Ca3Ni7Zn2 (C2/m), Cu substituting for Zn, 1 in 6
functional: DFT-r2SCAN
D(E) averaged from about 0.4 eV below to about 0.4 eV above EF: 0.736 states/eV per atom